| Formula | Space group | System | Functional | Remark | Result |
|---|---|---|---|---|---|
| hydrogen interstitial near the interface between orthorhombic Hf0.5Zr0.5O2(100) and amorphous Al2O3 | - | 5.4 Å into the amorphous Al2O3 from interface 2, bonded to 1 O at charge +1, bonded to 2 Al at charge -1 | HSE06 | one site in one model; one charge is only metastable; this method missed its lab check | ε(+1/0) − E_VBM (orthorhombic Hf0.5Zr0.5O2) 5.62 eV; (+1/0) defect level below E_C of o-Hf0.5Zr0.5O2 -0.06 eV; thermodynamic transition level ε(+1/0) relative to the valence band maximum of amorphous Al2O3 5.34 eV; E_c − E(+1/0), amorphous Al2O3 0.09 eV |
| tetragonal (P42/nmc) ZrO2:La with La at a cation-site fraction of 12.5% and compensating V_O at an O-site fraction of 3.12% | - | clamped to the polar phase's (111) plane at -2% biaxial strain, in its own lowest orientation, one quasi-random Zr28La4O62 cell | r2SCAN | the same calculation in r2SCAN+rVV10 missed its lab check; the tetragonal cell is distorted, and is tetragonal only on average | energy relative to the antipolar Pbca film -49.6 meV per formula unit |
| barium-doped Hf0.5Zr0.5O2, monoclinic P21/c polymorph, 6.25% cation-site substitution, 3.12% of O sites vacant as compensation | - | clamped to the polar phase's (111) plane at 0% biaxial strain, in its own lowest orientation, one quasi-random Hf15Zr15Ba2O62 cell | HSE06 on r²SCAN+rVV10 geometries | not checked against measurements | theoretical E_gap (counting any defect levels) 5.21 eV |
| CH3N(CH3)CH2CH2NCH adsorbed on Al-terminated Ni2Al3(10-11) | - | - | rev-vdW-DF2 | - | net adsorbate charge (Bader partitioning of the electron density) -2.39 e; ΔΦ upon adsorption (1 adsorbate per 1.21 nm²) -0.99 eV; highest harmonic wavenumber of the adsorbate 3022 cm-1 |
| gas-phase dissociative electron attachment e⁻ + AlMe(NMe2)2 → AlMe(NMe2) + NMe2⁻ | - | - | CCSD(T)//ωB97X-D3(BJ) | not checked against measurements | 0 K thermochemical threshold energy 3.47 eV |
| amorphous InGaZnO_x (In/Ga/Zn molar ratio 1/3/2) | - | In atom (with a share of the trapped electrons; neighbours O at 2.06, 2.24 and 2.30 Å; nearest metal In at 2.91 Å; 1.34 Å from the defect) at an O vacancy (charge 0; the missing O was bonded to 2 In and 1 Ga; nearest metals In at 1.3 Å, In at 1.8 Å, Ga at 2.9 Å, Zn at 3.3 Å and Zn at 3.5 Å) | LAK ΔSCF on r²SCAN geometries | not checked against measurements; a learned potential made the glass | In 3d chemical shift in binding energy, referenced to the average of all In sites in the defect-free film -0.19 eV |
| wet-etch step in which HF and H3O⁺ in water jointly break the Si-O bond of the SiO2 cluster model Si(OSiH3)2F-OSiH3 | - | 3 further explicit waters, etchant at 1 mol/L, its parts already together, associative path | LC-ωPBE-D3(BJ)/SMD//B3LYP-D4 | this method missed its lab check; in ωB97M-V/SMD it lies below a neighboring minimum, so is no barrier from that side | TS2 free energy referenced to the free reactants (H-transfer step, T = 25 °C) 56.6 kJ mol⁻¹ |
| cubic Ni3Al | Pm-3m, No. 221 | Br interstitial defect (Br_i), most stable site, Br next to 6 Ni, host Ni displaced off the lattice sites, Br taken from HBr with release of H2 | RPBE on rescaled r²SCAN geometries | not checked against measurements; run without spin, though r2SCAN would give the crystal moments; the small cell strains the interstitial, raising its energy | energy of solution ΔE_sol (ZPE not included) 6.01 eV; solution energy E_sol with r²SCAN ZPE 6.03 eV |
| a-Ga-Zn-O (cation ratio Ga:Zn = 5:1) | - | O atom (bonded to 2 Ga and 1 Zn; 3.72 Å from the defect) at an O vacancy (charge +2; the missing O was bonded to 3 Ga; nearest metals Ga at 1.8 Å, Ga at 2.4 Å, Ga at 2.6 Å, Ga at 2.9 Å and Ga at 3.3 Å) | LAK on r²SCAN geometries | such values missed their lab check; a learned potential made the glass; includes a lasting rearrangement of the glass | ¹⁷O quadrupole coupling C_Q (eQV_zz/h) 4.86 MHz |
| Si | - | defect pair of a Ni interstitial defect and a substitutional S dopant (Ni_i–S_Si), in its lowest form at each charge | HSE06 | - | lowest eigenvalue of the elastic dipole tensor in charge state 0 (positive for lattice expansion) -4.5 eV; second-largest principal component of the elastic dipole tensor for charge state 0 (positive if the defect expands the lattice) -4.2 eV; maximum eigenvalue of the elastic dipole tensor P_ij for q = 0 (positive = expansive) 14.1 eV |
| rutile (TiO2) | - | Fe substituting for Ti (Fe_Ti), charge -1, spin 5/2, about D2h symmetry, nucleus: Ti with 6 O at 1.92 to 2.00 Å, 2.96 Å from the atom with the most spin, mean of 2 alike | HSE06 | not checked against measurements; the sign means little, as η is near 1 | e²qQ/h of ⁴⁷Ti 18.8 MHz; asymmetry parameter η 0.96 |
| H3PO4-assisted reaction of H2O with Si(SiH3)2F-H (Si cluster model) that breaks the Si–H bond in aqueous solution | - | 3 further explicit waters, etchant at 1 mol/L, associative path | LC-ωPBE-D3(BJ)/SMD//B3LYP-D4 | this method missed its lab check | Gibbs free energy of activation ΔG‡ at 25 °C for the greatest climb from the reactants or any previously reached minimum 86.6 kJ mol⁻¹; base-10 logarithm of the per-bond Eyring rate in s⁻¹ at 25 °C and an etchant concentration of 1 mol L⁻¹ -2.4 |
| amorphous InGaZnO_x (In/Ga/Zn molar ratio 2/3/1) | - | O atom (bonded to 3 Ga; 3.59 Å from the defect) at an O vacancy holding two H (charge 0; as two H on metals; the missing O was bonded to 2 In and 2 Ga; nearest metals Ga at 2.2 Å, In at 2.3 Å, In at 2.4 Å, Ga at 2.5 Å and In at 3.4 Å) | r2SCAN | such values missed their lab check; a learned potential made the glass | ¹⁷O quadrupole coupling C_Q (eQV_zz/h) 4.57 MHz; electric field gradient asymmetry parameter 0.56 |
| a-In-Zn-O (cation ratio In:Zn = 1:1) | - | In atom (bonded to 6 O; 3.43 Å from the defect) at interstitial H (charge +1; as a hydroxyl; nearest metals Zn at 2.5 Å, In at 2.6 Å, In at 2.6 Å, In at 2.7 Å and In at 3.1 Å) | r2SCAN | not checked against measurements; a learned potential made the glass; includes a lasting rearrangement of the glass; without the cell's charged background, about 0.2 eV higher per unit of positive charge; with the core hole its sign may differ | initial-state In 1s core-level binding energy shift relative to the In average in the defect-free film 0.08 eV; In 1s binding energy shift without final-state effects, relative to the same atom in the absence of the defect 0.42 eV |
| reaction Si3H8* → SiH3SiH2* + SiH3* on Ru/Si-terminated CsCl-type RuSi(110) precovered with 7.2 Cl per nm² | - | 0.97 nm² cell | RPBE//rev-vdW-DF2 | the surface itself rearranges; the layer rearranges into a higher form than its reference, and a lower one may exist; the clean surface was searched harder than the layer; only an estimate, as no saddle converged | difference in gas-referenced transition-state energy between the covered and clean surfaces (covered − clean) 1.71 eV |
| MoO2Cl2* → MoO2Cl* + Cl* on Mo(321) precovered with 7.2 CH3/nm² | - | 1.11 nm² cell | harmonic transition-state theory on r²SCAN+rVV10//rev-vdW-DF2 | the same calculation in rev-vdW-DF2 missed its lab check on clean surfaces' barriers; the layer rearranges into a higher form than its reference, and a lower one may exist; the barrier may be too high, as the path starts above the reactants' lowest state; the search may have missed a lower arrangement of the layer; no saddle was found on the path; may be too fast, as any rise to the separated fragments isn't counted | log10 k_fwd (s⁻¹) at 200 °C 8.7; log10 k_fwd (s⁻¹) at 300 °C 9.7; log10 k_fwd (s⁻¹) at 400 °C 10.3 |
| SiO2/GaN system (polar GaN orientations) | - | Ga atom (bonded to 2 O at 1.78 to 2.04 Å and 2 N at 1.91 to 1.92 Å; 2.0 Å from the defect's centre; 0.7 Å into the GaN from the interface at the Ga face (0001) of GaN) at an N vacancy (charge 0; spin moment 1 μB; 1.3 Å into the GaN from the interface at the Ga face (0001) of GaN) in a stack | PBEsol ΔSCF on HSE06 geometries | atoms' shifts narrowly missed their lab check; one small model of the interface; atoms move off their sites | initial-state Ga 2p CLS vs. the mean line of the defect-free GaN interior -0.19 eV; total Ga 2p BE shift minus its initial-state part (ref. mean line inside defect-free GaN) 0.35 eV |
| second intermediate in the aqueous cleavage of the Ge-Ge bond of GeH(OH)2-GeH3 (a cluster model of germanium) by HF2⁻ with NH4⁺ | - | 3 further explicit waters, etchant at 1 mol/L, its parts already together, associative path; at this point: with the bond broken and a new group on the center | B3LYP-D4/C-PCM | - | length of the Ge–Ge bond to the leaving group 4.308 Å; new Ge–F bond length 1.779 Å; bond angle between the newly attached and departing groups 75 deg |
| gas-phase silylation Ni(tmeda)Cl2 + SiH2Cl2 → Ni(SiHCl2)(tmeda)Cl + HCl | - | tmeda: tetramethylethylenediamine | ωB97M-V//ωB97X-D3(BJ) | not checked against measurements | ΔH_rxn at 298 K 100.1 kJ mol⁻¹; Gibbs free energy change for the reaction at 100 °C and 1 bar 118.9 kJ mol⁻¹; Gibbs free energy change for the reaction at 200 °C and 1 bar 124.2 kJ mol⁻¹; Gibbs free energy change for the reaction at 300 °C and 1 bar 129.4 kJ mol⁻¹; Gibbs free energy change for the reaction at 400 °C and 1 bar 134.6 kJ mol⁻¹ |
| AlN | - | defect pair of a N vacancy and Zn substituting for Al (V_N–Zn_Al), charge -1, spin 1/2, about Cs symmetry, nucleus: N with 4 Al at 1.87 to 1.89 Å, 1.88 Å from the atom with the most spin | HSE06 | - | smallest-magnitude principal value of the ¹⁴N hyperfine tensor 19.5 MHz; ¹⁴N HFC principal value A_ii (second largest in magnitude) 19.8 MHz; principal ¹⁴N hyperfine coupling constant of largest magnitude 26.3 MHz; core-polarization contribution to the ¹⁴N isotropic hyperfine coupling constant -1.73 MHz |
| single Mn adatom at an A step (with a square microfacet) of Zn(0001) | - | - | transition-state theory on r²SCAN+rVV10 | this method missed its lab check on barriers; the adatom is metastable, as it's lower once it enters or rearranges the surface; the prefactor is assumed, and may be tenfold off; only a scale, as the barrier is under 3 kT | single-path rate of terrace migration by hopping at 100 °C 2.2e+11 s⁻¹; single-path rate of terrace migration by hopping at 250 °C 4.5e+11 s⁻¹; single-path rate of terrace migration by hopping at 400 °C 6.7e+11 s⁻¹ |
| bare m-HfO2(001) surface | - | surface O atom (bonded to 2 Hf, and to Cl of the adsorbate; 0.1 Å above the adsorbate-free surface's top heavy atom) beside reacted Cl2 (split into Cl (on Hf) and Cl (on O)), coverage 0.95 per nm² | HSE06 ΔSCF on r²SCAN+rVV10 geometries | its lab check passed, but had no case like this; the surface is metastable, as it has a lower form; other products may be lower; less sure, as electrons probably drifted into a level that the hole pulls down | O 1s binding energy (referenced to the vacuum level of the adsorbate-free surface, calibrated to one measured line) 538.20 eV; O 1s binding energy shift relative to the substrate peak 2.15 eV |
| solid Ru(C20H28) (C20H28 has SMILES CC(C)(C)C([c-]1cccc1)C([c-]1cccc1)C(C)(C)C) | - | molecular crystal, space group P21212, 2 formula units per primitive cell, an ordered model of a disordered crystal | rev-vdW-DF2 | this method missed its lab check on differences between like compounds; this functional's sublimation energies depend on the pseudopotentials | electronic sublimation energy (no vibrational corrections) 121.8 kJ mol⁻¹; molar enthalpy of sublimation at T = 298 K 117.5 kJ mol⁻¹; energy required to separate the crystal into isolated molecules frozen at their crystal geometry 125.8 kJ mol⁻¹; conformational energy change from the in-crystal to the relaxed gas-phase geometry -4.0 kJ mol⁻¹ |
| the gas-phase protolysis YCp3 + CH3OH → Y(CH3O)Cp2 + CpH | - | - | transition-state theory with Eckart tunneling on PW6B95-D3(BJ)//ωB97X-D3(BJ) | the same calculation in ωB97M-V missed its lab check on rates | log10 k_HPL at 100 °C (k in cm³/molecule/s) -16.1; log10 k_HPL at 200 °C (k in cm³/molecule/s) -15.6; log10 k_HPL at 300 °C (k in cm³/molecule/s) -15.3; log10 k_HPL at 400 °C (k in cm³/molecule/s) -15.0 |
| cubic TaC | Fm-3m, No. 225 | free-standing 0.42 nm diameter [110] nanowire, 4 atoms per repeat, as Ta2C2, 300 K, current along the wire | PBEsol on rescaled r²SCAN geometries | not checked against measurements | ballistic conductance at E − E_F = -0.2 eV 2.68 G₀; ballistic conductance at E − E_F = -0.1 eV 1.66 G₀; ballistic conductance at E − E_F = +0.1 eV 0.977 G₀; ballistic conductance at E − E_F = +0.2 eV 0.995 G₀ |
| the reaction Ru(acac)3* → Ru(CH3C(O)CC(CH3)O)(acac)2* + H* on Al-terminated RuAl(100) precovered with 11.2 H per nm² | - | 1.61 nm² cell, acac: acetylacetonate | RPBE//rev-vdW-DF2 | the barrier may be far too high, as the path may not begin at the reactant's lowest pose; any barrier to entering the layer is left out | apparent activation energy relative to the gas-phase reactant 1.47 eV |
| O vacancy near the interface of orthorhombic HfO2(100) on amorphous Al2O3 | - | 3.9 Å into the amorphous Al2O3 from interface 2, at a site bonded to 3 Al | HSE06 | one site in one model; a metastable level; a nearby site is lower; a lower state of another sort isn't counted; includes a wider rearrangement of the stack; not converged with the cell's size; a lower structure may be missing; this method missed its lab check | ε(+2/+1) − E_VBM (orthorhombic HfO2) 4.73 eV; (+2/+1) defect level below E_C of o-HfO2 1.30 eV; thermodynamic transition level ε(+2/+1) relative to the valence band maximum of amorphous Al2O3 4.34 eV; E_c − E(+2/+1), amorphous Al2O3 1.10 eV |
| additional O atom in a-WN | - | mean over cells, most stable site half filled in equilibrium with ideal triplet O2 gas | PBEsol on rescaled r²SCAN geometries | not checked against measurements; a most stable site has a host atom moved to another place, and a lower one may have been missed; the glass itself settled at a site, which makes this unsure; a learned potential made the glass | log10 of the gas pressure in bar at 25 °C -83.3; log10 of the gas pressure in bar at 100 °C -64.6; log10 of the gas pressure in bar at 400 °C -31.5 |
| 4H-SiC | P6_3mc, No. 186 | defect pair of vanadium substituting for Si and As substituting for Si, 4H polytype, charge 0, spin 1, on the hexagonal site of Si and the quasi-cubic site of Si, about Cs symmetry, nucleus: Si with 4 C at 1.85 to 1.90 Å, 3.02 Å from the atom with the most spin, mean of 2 alike | PBEsol on HSE06 geometries | the isotropic part lacks core polarization | isotropic ²⁹Si hyperfine parameter A_iso -23.8 MHz; ²⁹Si dipolar hyperfine coupling T (A∥ = a_iso + 2T) -0.83 MHz |
| tetragonal Li2Sn5 | P4/mbm, No. 127 | r2SCAN structure | LAK | - | v_F (Fermi-surface average) 12.4 ×10⁵ m/s |
| gaseous Hf(O)H2 | - | name: dihydridooxohafnium | binary-encounter-Bethe (BEB) theory on G0W0 levels//ωB97X-D3(BJ) | not checked against measurements | Maxwellian electron-impact ionization rate coefficient at T_e = 2 eV 2.6e-16 m³/s; Maxwellian electron-impact ionization rate coefficient at T_e = 3 eV 2.1e-15 m³/s; Maxwellian electron-impact ionization rate coefficient at T_e = 5 eV 1.3e-14 m³/s; Maxwellian electron-impact ionization rate coefficient at T_e = 10 eV 6.1e-14 m³/s |
| pristine InAs (110) facet | - | C atom (in C2H5Zn; bonded to 2 H, C and Zn) of the adsorbed product of the step ZnEt2 → ZnEt* + Et*, coverage 0.64 per nm² | r²SCAN ΔSCF on r²SCAN+rVV10 geometries | not checked against measurements; the product may have lower forms | core-level C 1s binding-energy shift relative to C bonded to 2 H, C and Zn in gaseous ZnEt2 -0.86 eV; initial-state C 1s CLS relative to C bonded to 2 H, C and Zn in gas-phase DEZn 1.06 eV; final-state (screening) part of the C 1s shift (relative to C bonded to 2 H, C and Zn in gaseous ZnEt2) -1.92 eV |